1. tetragonal MnMo [P4/nmm, no. 129]: PBEsol+DMFT (remark: not the ground state) largest long-lived d-shell local moment in the paramagnetic state 1.330 μB, largest instantaneous d-electron local moment 2.349 μB, ratio of the quasiparticle effective mass to the band mass 2.595